Task: estimate the SCAN result for Ga₃ScAl₂N₆ (P31m, #157) (under biaxial strain of +1% in the (0001) plane).
Answer: hole conductivity effective mass (directional harmonic mean) 1.034 m_0

Q: What does DFT (PBE) give for RbLaSi₂O₆ (P4/mmm, #123) (remark: doubtful)?
A: The hole conductivity effective mass (directional harmonic mean) is 0.979 m_0.

Task: estimate the DFT (r2SCAN) result for GeSn₅N₈ (F-43m, #216) (remark: doubtful).
Answer: hole conductivity effective mass (directional harmonic mean) 0.763 m_0

Task: estimate the DFT (r2SCAN) result for HfSi₆C₇ (R3m, #160).
Answer: hole conductivity effective mass (directional harmonic mean) 0.790 m_0

Q: What does DFT (r2SCAN) give for Na₃NbO₈ (I-42m, #121) (remark: doubtful)?
A: The hole conductivity effective mass (directional harmonic mean) is 4.863 m_0.

Q: What does rSCAN give for BaCaHf2O6 (Amm2) (remark: doubtful)?
A: The hole conductivity effective mass (directional harmonic mean) is 1.701 m_0.

Q: What does r2SCAN+D3(BJ) give for Sn₅MgO₆ (P4mm, #99) (under biaxial strain of +2.25% in the (001) plane, other dimensions fixed)?
A: The hole conductivity effective mass (directional harmonic mean) is 1.467 m_0, the strain energy is 9.796 meV per atom and the average of the two in-plane principal stresses (tension taken as positive) is 4.073 GPa.

Q: What does WC give for SrHfO3 (Imma) (+3% biaxial strain in the (001) plane) (remark: doubtful)?
A: The hole conductivity effective mass (directional harmonic mean) is 2.086 m_0.

Task: estimate the revTPSS result for Cu₂InAlO₄ (P2/m, #10).
Answer: hole conductivity effective mass (directional harmonic mean) 1.109 m_0

Q: What does DFT (PBE) give for H-lanthanum borate (+1% uniaxial strain parallel to [001])?
A: The hole conductivity effective mass (directional harmonic mean) is 1.436 m_0, the strain energy is 0.217 meV per atom and the uniaxial normal stress (compression negative) is 0.719 GPa.

Q: What does DFT (PBE) give for LiCr₂InF₈ (I422, #97) (under biaxial strain of +2.4% in the (001) plane) (remark: doubtful)?
A: The hole conductivity effective mass (directional harmonic mean) is 4.787 m_0.

Task: estimate the RPBE result for ilmenite cadmium titanate (R-3, #148) (remark: doubtful).
Answer: hole conductivity effective mass (directional harmonic mean) 1.657 m_0

Q: What does PW91 give for KO₄I (I4₁/a, #88) (in the unit cell of KO₄Br)?
A: The hole conductivity effective mass (directional harmonic mean) is 5.545 m_0.

Q: What does DFT (PBE) give for TiSiO₄ (titanium orthosilicate) (I4₁md, #109) (in the unit cell of GeSiO₄)?
A: The hole conductivity effective mass (directional harmonic mean) is 1.609 m_0.

Q: What does PBEsol+D3(BJ) give for HgBe₃S₂Se₂ (Pmm2, #25) (under biaxial strain of -1% in the (010) plane) (remark: doubtful)?
A: The hole conductivity effective mass (directional harmonic mean) is 0.625 m_0.

Task: estimate the DFT (PBEsol) result for HfZr₃O₈ (Amm2, #38) (under biaxial strain of -2% in the (001) plane).
Answer: hole conductivity effective mass (directional harmonic mean) 1.144 m_0, strain energy 16.67 meV per atom and average of the two in-plane principal stresses (tension taken as positive) -12.19 GPa

Task: estimate the DFT (r2SCAN) result for Ga₄P₂AsSb (P-42m, #111).
Answer: hole conductivity effective mass (directional harmonic mean) 0.139 m_0

Q: What does DFT (PBE) give for Al3PAs2 (P3m1)?
A: The hole conductivity effective mass (directional harmonic mean) is 0.266 m_0.

Task: estimate the DFT (r2SCAN) result for CdAlS₂Cl (P2/m, #10) (at 4.5 GPa).
Answer: hole conductivity effective mass (directional harmonic mean) 0.903 m_0

Q: What does DFT (PBE) give for ZnSiO₃ (zinc metasilicate) (C2/m, #12) (+2% uniaxial strain parallel to [010]) (remark: doubtful)?
A: The hole conductivity effective mass (directional harmonic mean) is 1.918 m_0.

Task: estimate the DFT (PBE) result for BaBPF₁₀ (P-62m, #189) (under biaxial strain of +1.5% in the (0001) plane, other dimensions fixed) (remark: doubtful).
Answer: hole conductivity effective mass (directional harmonic mean) 7.861 m_0

Q: What does DFT (PBEsol) give for YScGa₂N₄ (R-3m, #166)?
A: The hole conductivity effective mass (directional harmonic mean) is 0.667 m_0, the Hill shear modulus is 73.42 GPa, the Young's modulus E in the Hill approximation is 196.4 GPa, the second-order elastic constant C11 is 364.7 GPa and the second-order elastic constant C12 is 143.3 GPa.

Task: estimate the DFT (r2SCAN) result for MgZnSe₂ (R3m, #160).
Answer: hole conductivity effective mass (directional harmonic mean) 0.383 m_0

Q: What does GFN1-xTB (tight binding) give for GeSi₂N₄ (Pm, #6) (under biaxial strain of +1.6% in the (001) plane)?
A: The hole conductivity effective mass (directional harmonic mean) is 1.931 m_0, the strain energy is 5.035 meV per atom and the average of the two in-plane principal stresses (tension taken as positive) is 4.284 GPa.

Task: estimate the DFT (PBEsol) result for Cd₇ZnS₈ (P3m1, #156) (under biaxial strain of +0.8% in the (11-20) plane).
Answer: hole conductivity effective mass (directional harmonic mean) 0.339 m_0, strain energy 0.729 meV per atom and average of the two in-plane principal stresses (tension taken as positive) 0.707 GPa

Q: What does DFT (LDA) give for Sc₄YInN₆ (C2/m, #12)?
A: The hole conductivity effective mass (directional harmonic mean) is 0.469 m_0.

Task: estimate the DFT (PBE) result for RbLiSr₂Cl₆ (P4/mmm, #123) (at 3 GPa) (remark: doubtful).
Answer: hole conductivity effective mass (directional harmonic mean) 2.483 m_0

Task: estimate the r2SCAN+D3(BJ) result for Se₅Te (C2, #5) (under biaxial strain of +3% in the (010) plane).
Answer: hole conductivity effective mass (directional harmonic mean) 0.280 m_0

Task: estimate the DFT (PBE) result for SnGe2STe2 (Cm) (+2% uniaxial strain along [010]).
Answer: hole conductivity effective mass (directional harmonic mean) 0.179 m_0, strain energy 1.873 meV per atom and uniaxial normal stress (compression negative) 1.091 GPa

Q: What does DFT (PBEsol) give for pyrochlore Lu2Ti2O7 (Fd-3m)?
A: The hole conductivity effective mass (directional harmonic mean) is 1.151 m_0.

Q: What does PBE+U give for Ba₂SrTi₃O₉ (Cm, #8) (under biaxial strain of -0.5% in the (001) plane) (remark: doubtful)?
A: The hole conductivity effective mass (directional harmonic mean) is 1.137 m_0, the strain energy is 0.726 meV per atom and the average of the two in-plane principal stresses (tension taken as positive) is -1.841 GPa.

Q: What does DFT (PBEsol) give for Li5NbO5 (C2/m) (remark: doubtful)?
A: The hole conductivity effective mass (directional harmonic mean) is 1.751 m_0.